Simulation summary

Compound & Space group & Theory & Result \\
\hline
mercury zinc selenide (HgZn$_{2}$Se$_{3}$) & Cc & r2SCAN+rVV10 & rms atomic displacement of mercury per Cartesian direction at 298 K 0.163 Å; rms atomic displacement of zinc per Cartesian direction at 298 K 0.123 Å; rms atomic displacement of selenium per Cartesian direction at 298 K 0.112 Å \\
FeAs$_{3}$O$_{9}$ & Cc & r2SCAN+U & rms atomic displacement of iron per Cartesian direction at 298 K 0.083 Å; rms atomic displacement of arsenic per Cartesian direction at 298 K 0.081 Å; rms atomic displacement of oxygen per Cartesian direction at 298 K 0.113 Å \\